When Al substituting for Si (site 6 of 7) in Ge3Si7 [Cm] (1 in 21) is calculated with PBE (remark: doubtful), the substitution energy is 0.58 eV.
We ran PW91 on a (001) film of lanthanum monoselenide (approximately 9 Å thick, with Mn on the outermost La sites) and found that its net magnetization is 1.57 Bohr magnetons per atom.
We ran r2SCAN on a sheet of hexagonal NbOSe [P6₃mc] (2-layer) (remark: doubtful) and found that its WF is 5.40 eV.
When a neutral W vacancy in WMoS3Te [P3m1] (24-atom cell, from the pure elements) is calculated with LDA (remark: doubtful: it includes the strain energy of another functional's geometry), the E_f is 3.24 eV.
We ran PBEsol on the (110) facet of monoclinic Cr₃Te₄ [C2/m] (7.5 Å thick) and found that its net magnetization is 1.43 Bohr magnetons per atom.
We ran PBEsol on tetragonal zirconium(IV) oxide [P4₂/nmc] and found that its static dielectric constant ε_0 is 49.5. Experiment gives ZrO2 (P42/nmc) a static permittivity of 26 (tetragonal, ceramic, 298 K, at 100 kHz).
When the (010) surface of monoclinic KO3Cl [P21/m] (11.2 Å film) is calculated with r2SCAN, the average nearest-neighbour interatomic distance is 1.732 angstrom, the height difference between the highest and lowest nuclei in the film is 10.62 angstrom and the closest atom–atom distance is 1.474 angstrom.
We ran PBEsol on a sheet of Ga₆S₂SeTe₃ (remark: doubtful) and found that its conduction band minimum below the vacuum level is 3.86 eV.
When the (11-20) facet of hexagonal AlGaSr [P-6m2] (8.7 Å thick) is calculated with PBEsol, the average nearest-neighbour interatomic distance is 2.820 angstrom, the height difference between the highest and lowest nuclei in the film is 6.752 angstrom and the closest atom–atom distance is 2.499 angstrom.
When orthorhombic AgAu₂CuNa₁₂O₈ [Amm2] is calculated with PBE, the average electron effective mass is 1.03 mₑ.
We ran vdW-DF-cx on a neutral Hf vacancy (site 3 of 3) in Hf3ZrC2N2 [Pmm2] (32-atom cell, from the pure elements) (remark: doubtful: it includes the strain energy of another functional's geometry) and found that its E_f is 5.36 eV.
We ran PBEsol on tetragonal titanium(IV) oxide [P4₂/nmc] and found that its mean electronic dielectric constant ε_∞ is 8.084, its direction-averaged n(0) is 2.843 and its birefringence (n_e − n_o) is -0.447. Experimentally, TiO2 (phase not stated) has a refractive index of 2.7 (at 632 nm, 298 K) and a size of the birefringence of 0.287 (single crystal). Experimentally, TiO2 (rutile, P42/mnm) has an electronic permittivity of 7.